formula	system	method	remark	²⁷Al quadrupolar coupling constant [MHz]
wurtzite AlN	aluminum-site tungsten (WAl), charge +1, spin 1, about C3v symmetry, nucleus: Al with 4 N at 1.89 to 1.91 Å, 3.26 Å from the atom with the most spin, mean of 3 alike	DD-PBE0 on HSE06 geometries	the sign means little, as η is near 1	-1.64